r2SCAN gives La4PtNi2Pd (Pmm2) a mean distance from Ni to its 9 nearest neighbours of 3.021 Å.